First-principles data

Task: estimate the RPBE result for a (023)-oriented surface of orthorhombic HfTa2N4 (No. 63).
Answer: RPBE-calculated hydrogen adsorption energy ΔE_H* -0.928 eV